With PBE+D3(BJ), we obtain for the neutral S_{Sn} defect in TiSnS4 in P-3m1, #164 (cell size N_atoms = 24) an average outward movement of the atoms coordinating the defect site of -0.099 Å and a displacement d_max of the most displaced host atom of 0.102 Å.
With GGA-PBE, we obtain for the neutral V_{Al} defect (site 2 of 2) in ordered In0.5Al0.5As in Ima2, #46 (cell size N_atoms = 32) an average outward movement of the atoms coordinating the defect site of -0.182 Å and a displacement d_max of the most displaced host atom of 0.457 Å.
Calculations on the neutral V_{S} defect (next to 6 W) in TiWCS in P-6m2, #187 (cell size N_atoms = 32) with GGA-PBEsol yield an average outward movement of the atoms coordinating the defect site of 0.001 Å and a displacement d_max of the most displaced host atom of 0.079 Å.
With r²SCAN, we obtain for the neutral V_{Pb} defect in orthorhombic barium metaplumbate (cell size N_atoms = 30) an average outward movement of the atoms coordinating the defect site of 0.114 Å and a displacement d_max of the most displaced host atom of 0.330 Å.
Calculations on the neutral Se_{Mo} defect in ordered W0.5Mo0.5S1.5Se0.5 in P3m1, #156 (cell size N_atoms = 24) with PBE+D3(BJ) yield an average outward movement of the atoms coordinating the defect site of 0.088 Å and a displacement d_max of the most displaced host atom of 0.203 Å.
With GGA-PBEsol, we obtain for the neutral V_{N} defect (site 6 of 8) in ordered In0.625Al0.375N in Cm, #8 (cell size N_atoms = 32) an average outward movement of the atoms coordinating the defect site of 0.042 Å and a displacement d_max of the most displaced host atom of 0.307 Å.
With GGA-PBEsol, we obtain for the neutral V_{Ba} defect in Ba2TaZrO6 in P4/mmm, #123 (cell size N_atoms = 30) an average outward movement of the atoms coordinating the defect site of 0.074 Å and a displacement d_max of the most displaced host atom of 0.138 Å.
With r²SCAN, we obtain for the neutral V_{Ge} defect in Sn2GeSeTe2 in P3m1, #156 (cell size N_atoms = 24) an average outward movement of the atoms coordinating the defect site of 0.032 Å and a displacement d_max of the most displaced host atom of 0.388 Å.
With GGA-PBE, we obtain for the neutral Ti_{Mn} defect in MgMnTi2O6 in R3, #146 (cell size N_atoms = 40) an average outward movement of the atoms coordinating the defect site of -0.089 Å and a displacement d_max of the most displaced host atom of 0.112 Å.
With GGA-PBE, we obtain for the neutral V_{Cd} defect (site 2 of 2) in MgCdZnO3 in Cm, #8 (cell size N_atoms = 36) an average outward movement of the atoms coordinating the defect site of 0.071 Å and a displacement d_max of the most displaced host atom of 0.220 Å.
Calculations on the neutral V_{N} defect (site 1 of 4) in Ga3N2P in P3m1, #156 (cell size N_atoms = 36) with GGA-PBEsol yield an average outward movement of the atoms coordinating the defect site of -0.173 Å and a displacement d_max of the most displaced host atom of 0.954 Å.
Calculations on the neutral V_{O} defect in ordered KTa0.5Nb0.5O3 in Fm-3m, #225 (cell size N_atoms = 30) with GGA-PBE yield an average outward movement of the atoms coordinating the defect site of 0.230 Å and a displacement d_max of the most displaced host atom of 0.230 Å.
With rev-vdW-DF2, we obtain for the neutral V_{Sn} defect in SnSc2Te4 in R-3m, #166 (cell size N_atoms = 28) an average outward movement of the atoms coordinating the defect site of 0.002 Å and a displacement d_max of the most displaced host atom of 0.106 Å.
Calculations on the neutral Si_{Ge} defect (site 2 of 2) in ordered Ge0.75Si0.25O2 in Immm, #71 (cell size N_atoms = 36) with GGA-PBE yield an average outward movement of the atoms coordinating the defect site of -0.074 Å and a displacement d_max of the most displaced host atom of 0.092 Å.
With GGA-PBEsol, we obtain for a neutral Te vacancy in CoZnTe2 in P-4m2 (under +3% of biaxial strain in the (001) plane, 32-atom cell) an average outward movement of the atoms coordinating the defect site of 0.346 Å and a displacement d_max of the most displaced host atom of 0.567 Å.
With r²SCAN, we obtain for the neutral V_{O} defect (next to 1 Ir and 2 Ti) in TiIrO4 in P-42_1m, #113 (cell size N_atoms = 24) an average outward movement of the atoms coordinating the defect site of 0.219 Å and a displacement d_max of the most displaced host atom of 0.343 Å.
Calculations on a neutral Li-on-V antisite in Li3VO4 in Pmn21 (32-atom cell) with GGA-PBE yield an average outward movement of the atoms coordinating the defect site of -0.293 Å and a displacement d_max of the most displaced host atom of 1.586 Å.
Calculations on the neutral As_{In} defect in InAlBAs3 in P3m1, #156 (cell size N_atoms = 24) with GGA-PBE yield an average outward movement of the atoms coordinating the defect site of 0.020 Å and a displacement d_max of the most displaced host atom of 0.051 Å.
Calculations on the neutral V_{Cd} defect (site 4 of 4) in Cd4MnS5 in Cm, #8 (cell size N_atoms = 30) with GGA-PBEsol yield an average outward movement of the atoms coordinating the defect site of -0.120 Å and a displacement d_max of the most displaced host atom of 0.254 Å.
Calculations on the neutral V_{O} defect (site 13 of 14) in silica in Cm, #8 (cell size N_atoms = 36) with GGA-PBE yield an average outward movement of the atoms coordinating the defect site of -0.296 Å and a displacement d_max of the most displaced host atom of 0.303 Å.
With GGA-PBE, we obtain for the neutral Ge_{Si} defect (4-fold site) in Si2CGe in P6_3mc, #186 (cell size N_atoms = 32) an average outward movement of the atoms coordinating the defect site of 0.058 Å and a displacement d_max of the most displaced host atom of 0.068 Å.
With PBE+D3(BJ), we obtain for a neutral In-on-Ga antisite (site 1 of 3) in InGa3Se4 in P3m1 (32-atom cell) an average outward movement of the atoms coordinating the defect site of 0.123 Å and a displacement d_max of the most displaced host atom of 0.201 Å.
Calculations on the neutral V_{Ga} defect (6-fold site) in GaAlO3 in R3m, #160 (cell size N_atoms = 40) with GGA-PBEsol yield an average outward movement of the atoms coordinating the defect site of 0.206 Å and a displacement d_max of the most displaced host atom of 0.590 Å.
With GGA-PBEsol, we obtain for the neutral Pt_{Cu} defect (site 1 of 2) in RhPtCu6 in P-6m2, #187 (cell size N_atoms = 24) an average outward movement of the atoms coordinating the defect site of 0.030 Å and a displacement d_max of the most displaced host atom of 0.072 Å.
Calculations on the neutral V_{O} defect in spinel zinc chromite (cell size N_atoms = 28) with GGA-PBEsol (remark: not the ground state) yield an average outward movement of the atoms coordinating the defect site of -0.119 Å and a displacement d_max of the most displaced host atom of 0.388 Å.
With r²SCAN, we obtain for the neutral V_{Si} defect in Pb3Si2C in I-4m2, #119 (cell size N_atoms = 30) an average outward movement of the atoms coordinating the defect site of -0.348 Å and a displacement d_max of the most displaced host atom of 0.424 Å.
With GGA-PBEsol, we obtain for the neutral V_{Li} defect (site 2 of 2) in lithium chromate(V) in Pmn2_1, #31 (cell size N_atoms = 32) an average outward movement of the atoms coordinating the defect site of 0.140 Å and a displacement d_max of the most displaced host atom of 0.201 Å.
Calculations on the neutral V_{Te} defect (site 1 of 8) in Ge2BiSb3Te8 in P1, #1 (cell size N_atoms = 28) with GGA-PBEsol yield an average outward movement of the atoms coordinating the defect site of -0.046 Å and a displacement d_max of the most displaced host atom of 0.596 Å.
With GGA-PBEsol, we obtain for the neutral Sn_{Ge} defect (next to 3 Ge and 1 Sn) in SnGe4Si in P3m1, #156 (cell size N_atoms = 24) an average outward movement of the atoms coordinating the defect site of 0.109 Å and a displacement d_max of the most displaced host atom of 0.150 Å.
Calculations on the neutral V_{Co} defect in cubic Laves phase NbCo2 (cell size N_atoms = 24) with GGA-PBE yield an average outward movement of the atoms coordinating the defect site of -0.059 Å and a displacement d_max of the most displaced host atom of 0.063 Å.
Calculations on the neutral V_{C} defect (site 2 of 2) in graphite (carbon) in P6_3/mmc, #194 (cell size N_atoms = 48) with rev-vdW-DF2 yield an average outward movement of the atoms coordinating the defect site of 0.017 Å and a displacement d_max of the most displaced host atom of 0.038 Å.
Calculations on a neutral S vacancy in antifluorite Li2S in Fm-3m (48-atom cell) with r²SCAN yield an average outward movement of the atoms coordinating the defect site of 0.006 Å and a displacement d_max of the most displaced host atom of 0.006 Å.